First-principles data

compound, symmetry, case, functional, remark, result
"rearranged form of α-cristobalite SiO2(101) with NH2, after replacing 2.5 NH2 per nm² by Cl", -, "periodic surface cell, 1.63 nm² in area", r2SCAN+rVV10, "from a provisional projection; the surface is metastable, as it has a lower form", "bond-averaged Cl-Si ICOHP for added Cl atoms with Si coordination number 1 -7.97 eV; mean BO(Cl–Si) by ICOBI, added Cl bonded to 1 Si 0.88"
a free-standing (110) film of 12 cation layers cut from monoclinic (P21/c) ZrO2, -, bare, one-shot HSE06 on r2SCAN+rVV10 orbitals and geometries, not checked against measurements, surface energy (mean of both faces) 1.38 J m-2; relative energy ΔE referenced to monoclinic P21/c bulk 275.6 meV per cation
"cleavage of chlorine from surface-bound SiH2Cl2, with SiH2Cl and Cl both staying adsorbed, on C54-TiSi2(111) terminated by silicon", -, -, RPBE//rev-vdW-DF2, "only an estimate, as no saddle converged; the reactant is unbound in this method, so this means little", activation energy (Ea) relative to the adsorbed reactant state 0.12 eV
electron-impact cracking of CHF=CF gas to F⁺ + CHFC + 2e⁻, -, "parent molecule: 1,2-difluorovinyl radical", r2SCAN-D4//ωB97X-D3(BJ), not checked against measurements, thermochemical onset at 0 K 22.31 eV
reaction CH2C(C)CH* + O* → CHC(C)CH* + OH* on the Mo(111) surface, -, -, r2SCAN+rVV10//rev-vdW-DF2, not checked against measurements, reaction energy for separately adsorbed reactants and products 0.44 eV
gas-phase dissociative electron attachment e⁻ + TiMeF → TiF⁻ + CH3, -, -, ωB97M-V//ωB97X-D3(BJ), not checked against measurements, thermochemical onset at 0 K 1.79 eV
methylated silica glass (SiCOH) with three Si atoms for every two methyl groups (simulation cell Si27C18O45H54), -, "reaction Si-CH3 + H2 → Si-H + CH4 of one molecule with one Si-CH3 bond, pre-reaction complex at one 1.84 Å Si–C bond chosen for a low-energy transition state, attacked Si bonded to 3 O and 1 C, leaving C bonded to 3 H and 1 Si at 110°, 111° and 112° to that bond", r2SCAN+rVV10, the glass is a bond-switching model, distance of the departing carbon atom from the attacked silicon atom 1.84 Å; distance from the molecule-derived attacking H to the attacked Si site 3.49 Å; distance between the molecule's attacking and transferred hydrogen atoms 0.75 Å; leaving C–transferred H separation 4.04 Å
amorphous InGaZnO4 of low density (5.53 g/cm³), -, "O atom (bonded to 1 In, 1 Ga and 1 Zn; 3.06 Å from the defect) at an O vacancy (charge +2; the missing O was bonded to 1 In, 1 Ga and 1 Zn; nearest metals Ga at 1.8 Å, Zn at 1.8 Å, In at 2.2 Å, Zn at 2.8 Å and Zn at 3.3 Å)", r2SCAN, "not checked against measurements; a learned potential made the glass; without the cell's charged background, about 0.2 eV higher per unit of positive charge; with the core hole its sign may differ", "initial-state O 1s binding energy relative to the average for oxygen in the defect-free film -0.41 eV; initial-state contribution to the O 1s binding energy shift, referenced to the same atom with no defect present 0.08 eV"
O vacancy with added F near the interface of orthorhombic Hf0.5Zr0.5O2(100) on amorphous SiO2, -, located 0.3 Å inside the orthorhombic Hf0.5Zr0.5O2 layer from interface 1, HSE06, one site in one model; not checked against measurements, "binding energy with respect to atomic F (positive = exothermic binding), q = +1 → +1 6.85 eV; binding energy with respect to atomic F (positive = exothermic binding), q = 0 → 0 3.88 eV; binding energy with respect to atomic F (positive = exothermic binding), q = -1 → -1 3.33 eV; binding energy (positive if bound) relative to a free F atom (Fermi level at the VBM of orthorhombic Hf0.5Zr0.5O2) 2.20 eV; binding energy (positive if bound) relative to a free F atom (Fermi level at mid-gap of orthorhombic Hf0.5Zr0.5O2) 4.99 eV; binding energy (positive if bound) relative to a free F atom (Fermi level at the CBM of orthorhombic Hf0.5Zr0.5O2) 3.29 eV"
B/La co-substituted wurtzite AlN with cation-site fractions of 12.5% B and 12.5% La, -, "zero stress, one Al36B6La6N48 special quasirandom structure (SQS)", r2SCAN+rVV10, not checked against measurements, unit-cell dimension a 3.203 Å; cell parameter c 5.044 Å
rutile TiO2 with 1 Mg for Ti and 1 O vacancy in 8 formula units, -, "lowest arrangement found, (001) film at +2% biaxial strain, space group P1, the ideal rutile cell's axes a ≤ b, single domain at 0 K and fixed strain", PBEsol, "the same calculation in r2SCAN+rVV10 missed its lab check; functionals disagree on whether it's polar; the cell is polar, so this may be a frozen ferroelectric's response; r2SCAN+rVV10 missed a lab check of how strain shifts anatase's soft mode; undoped rutile TiO2 comes out much too soft", out-of-plane ΔP at 1 MV/cm (softer polarity) 14.87 μC/cm2; electrostatic energy density stored at 1 MV/cm in the dielectrically softer direction along the film normal 6.89 J/cm³
a free-standing (-101) film of 8 cation layers cut from monoclinic (P21/c) Hf0.5Zr0.5O2, -, "Hf and Zr in alternate planes, with 1 × (O replaced by NH) on each face per 35 Å² cell", r2SCAN+rVV10, not checked against measurements, "expansion (+) or contraction (−) of the 1–2 cation layer spacing relative to bulk (numbering starts at the outermost layer, both faces averaged) -8.4 %; expansion (+) or contraction (−) of the 2–3 cation layer spacing relative to bulk (numbering starts at the outermost layer, both faces averaged) -0.2 %; expansion (+) or contraction (−) of the 3–4 cation layer spacing relative to bulk (numbering starts at the outermost layer, both faces averaged) 0.6 %; expansion (+) or contraction (−) of the 4–5 cation layer spacing relative to bulk (numbering starts at the outermost layer, both faces averaged) -1.1 %"
free-standing 1T-HfSe2 monolayer with Br at the Se site, -, -, HSE06, depends on the cell's size; not checked against measurements, ΔHf for q = 0 with solid Br and solid Se as reservoirs 0.28 eV
aqueous half-reaction [MoO2F4]²⁻ + H⁺ + e⁻ ⇌ [MoOF4(OH)]²⁻, -, -, ωB97M-V/SMD//B3LYP-D4 with no outer waters, this method missed its lab check; the method's mean absolute error on like measurements is 0.49 V, E° vs SHE 0.36 V
Mg-substituted wurtzite ZnO (66.7% cation-site substitution), -, "(0001)-oriented film at +1% biaxial strain, single Mg32Zn16O48 special quasirandom structure", LDA, not checked against measurements, unit-cell dimension a 3.261 Å; cell parameter c 4.988 Å
MgZnO2, Pmc21, "Hf_{Zn}, atomically ordered alloy", r2SCAN, -, Bader charge on Hf for defect charge state q = +2 2.58 e